At the transition-state theory on optB88-vdW//r2SCAN+rVV10 level, the reaction HfCp(NMe2)3 → C11H22HfN3* + H* (by C-H scission, with the H going to the surface's N; HfCp(NMe2)3 = (cyclopentadienyl)tris(dimethylamido)hafnium) on clean TiN (100) facet (at a gas pressure of 10 Pa, in a 1.16 nm² simulation cell) (remark: r2SCAN+rVV10 missed its lab check on sticking probabilities; crowded by its periodic images; with estimated vibrations) shows a log10 of the rate constant of the reaction from the adsorbed state in s⁻¹ (250 °C) of 0.4. At the transition-state theory on rev-vdW-DF2//r2SCAN+rVV10 level, the reaction RuO2(μ-O)2* + H2 → RuHO(OH)(μ-O)2* on amorphous Si3N4 with 4.3 NH2 and 4.3 NH per nm², carrying the product of RuO4 → RuO4* (with new covalent bonds) (at a gas pressure of 10 Pa, in a 1.16 nm² simulation cell) (remark: not checked against measurements; a spin crossing wasn't calculated; its edge-sharing tetrahedra may be unusually reactive; its electronic state is in doubt; one patch of a glass that a learned potential made; the precursor's own reaction is doubtful; the slab has a lower form; with estimated vibrations) shows a log10 of the rate constant of the reaction from the adsorbed state in s⁻¹ (250 °C) of 1.5. At the transition-state theory on rev-vdW-DF2//r2SCAN+rVV10 level, the reaction O-[C2H6ClSi]* + MoCl5 → O-MoCl4* + [C2H6ClSi]Cl at a full inhibitor layer of dichlorodimethylsilane (bound by SiMe2Cl2 + H* → SiC2H6Cl* + HCl; 2.8 per nm²) on OH-terminated amorphous SiO2 (4.1 OH nm⁻²) (at a gas pressure of 10 Pa, in a 1.45 nm² simulation cell) (remark: not checked against measurements; an unconfirmed saddle; one patch of a glass that a learned potential made; the slab has a lower form; with estimated vibrations) shows a log10 of the rate constant of the reaction from the adsorbed state in s⁻¹ (400 °C) of -7.7. At the transition-state theory on ωB97M-V//r2SCAN+rVV10 level, the reaction Mo(cht)(CO)3 → Mo(cht)(CO)2* + CO (Mo(cht)(CO)3 = tricarbonyl(cycloheptatriene)molybdenum) at a full inhibitor layer of ethanol (bound by EtOH + OH* → C2H5O* + H2O; 5.4 per nm²) on amorphous Al2O3 with 7.2 OH per nm² (1.11 nm² cell, gas at 10 Pa) (remark: not checked against measurements; from a constrained structure, not a true saddle; one patch of a glass that a learned potential made; the slab has a lower form; with estimated vibrations) shows a log10 of the rate constant of the reaction from the adsorbed state in s⁻¹ (250 °C) of -37.3. According to transition-state theory on optB88-vdW//r2SCAN+rVV10, the reaction O-H* + Ru(tmm)(CO)3 → O-Ru(CO)3(tmm·H)* (Ru(tmm)(CO)3 = tricarbonyl(trimethylenemethane)ruthenium) at a full inhibitor layer of butylphosphonic acid (bound by BuPO3H2 + OH* → PC4H10O3* + H2O; 3.3 per nm²) on OH-terminated amorphous HfO2 (6.7 OH nm⁻²) (at a gas pressure of 10 Pa, in a 1.19 nm² simulation cell) (remark: not checked against measurements; a higher saddle may lie on the way; from a constrained structure, not a true saddle; one patch of a glass that a learned potential made; with estimated vibrations) has a log10 of the rate constant of the reaction from the adsorbed state in s⁻¹ (250 °C) of -13.0. At the transition-state theory on optB88-vdW//r2SCAN+rVV10 level, the reaction SiH3(NiPr2) → SiH3* + NiPr2* (SiH3(NiPr2) = (diisopropylamino)silane) at a full inhibitor layer of butanethiol (bound by BuSH → C4H9* + S* + ½ H2; 2.7 per nm²) on bare W(110) (1.48 nm² cell, gas at 10 Pa) (remark: not checked against measurements; an unconfirmed saddle; the inhibitors move aside, over an unknown barrier; with estimated vibrations) shows a log10 of the rate constant of the reaction from the adsorbed state in s⁻¹ (250 °C) of -4.5. At the transition-state theory on optB88-vdW//r2SCAN+rVV10 level, the reaction [C4H7O2]* + Ru(EtCp)2 → EtCp* + [C4H7O2]Ru(EtCp)* (Ru(EtCp)2 = bis(ethylcyclopentadienyl)ruthenium) at a full inhibitor layer of butanoic acid (bound by nPrCOOH → C4H7O2* + ½ H2; 6.3 per nm²) on bare (0001) face of ruthenium (at a gas pressure of 10 Pa, in a 1.57 nm² simulation cell) (remark: not checked against measurements; a structure isn't fully relaxed; a surface atom is drawn up, over an unknown barrier; from a constrained structure, not a true saddle; its electronic state is in doubt; with estimated vibrations) shows a log10 of the rate constant of the reaction from the adsorbed state in s⁻¹ (250 °C) of -92.4. At the transition-state theory on optB88-vdW//r2SCAN+rVV10 level, the reaction Mo(NtBu)2(NMe2)2 → Mo(NtBu)(NMe2)2* + NtBu* (Mo(NtBu)2(NMe2)2 = bis(tert-butylimido)bis(dimethylamido)molybdenum) on bare C54 TiSi2(001) surface (at a gas pressure of 10 Pa, in a 1.57 nm² simulation cell) (remark: r2SCAN+rVV10 missed its lab check on sticking probabilities; a lower path may exist; includes a rearrangement of the surface; other bonds change too; the adsorbed molecule has a nearly broken bond; the slab has a lower form; with estimated vibrations) shows a log10 of the rate constant of the reaction from the adsorbed state in s⁻¹ (250 °C) of 11.9. According to transition-state theory on optB88-vdW//r2SCAN+rVV10, the reaction [C5H7O2]* + Mo(MeCp)(CO)2(NO) → [C5H7O2]Mo(MeCp)(CO)(NO)* + CO (Mo(MeCp)(CO)2(NO) = dicarbonyl(methylcyclopentadienyl)(nitrosyl)molybdenum) at a full inhibitor layer of acetylacetone (enol) (bound by Hacac → C5H7O2* + ½ H2; 3.3 per nm²) on bare (110) face of molybdenum (at a gas pressure of 10 Pa, in a 1.54 nm² simulation cell) (remark: not checked against measurements; an unconfirmed saddle; with estimated vibrations) has a log10 of the rate constant of the reaction from the adsorbed state in s⁻¹ (250 °C) of -14.3. According to transition-state theory on rev-vdW-DF2//r2SCAN+rVV10, the reaction Si-H* + SiH3(NSi2H6) → Si-NSi2H6* + SiH4 on Si(100) (2×1) reconstructed surface with every dimer atom capped by one H (at a gas pressure of 10 Pa, in a 1.18 nm² simulation cell) (remark: this method missed its lab check on sticking probabilities; the saddle covers only part of the step; with estimated vibrations) has a log10 of the rate constant of the reaction from the adsorbed state in s⁻¹ (250 °C) of -4.3. At the transition-state theory on rev-vdW-DF2//r2SCAN+rVV10 level, the reaction O-H* + Hf(NMe2)4 → O-Hf(NMe2)3* + HNMe2 (Hf(NMe2)4 = tetrakis(dimethylamido)hafnium) at a full inhibitor layer of aniline (bound by aniline + OH* → C6H6N* + H2O; 4.3 per nm²) on OH-terminated amorphous InGaZnO4 (6.9 OH nm⁻²) (at a gas pressure of 10 Pa, in a 1.16 nm² simulation cell) (remark: not checked against measurements; a higher saddle may lie on the way; may be too low, as electrons probably enter the slab's coarsely sampled conduction band; one patch of a glass that a learned potential made; the slab has a lower form; with estimated vibrations) shows a log10 of the rate constant of the reaction from the adsorbed state in s⁻¹ (250 °C) of -26.3. At the transition-state theory on optB88-vdW//r2SCAN+rVV10 level, the reaction HfCp(NMe2)3 → Hf(C5H5)(NMe2)2* + NMe2* (HfCp(NMe2)3 = (cyclopentadienyl)tris(dimethylamido)hafnium) at a full inhibitor layer of butyl(dimethylamino)dimethylsilane (bound by SiMe2(nBu)(NMe2) → SiC8H20N* + ½ H2; 1.3 per nm²), less one molecule per cell, on bare (111) face of copper (at a gas pressure of 10 Pa, in a 1.48 nm² simulation cell) (remark: not checked against measurements; the inhibitors move aside, over an unknown barrier; with estimated vibrations) shows a log10 of the rate constant of the reaction from the adsorbed state in s⁻¹ (250 °C) of -1.4.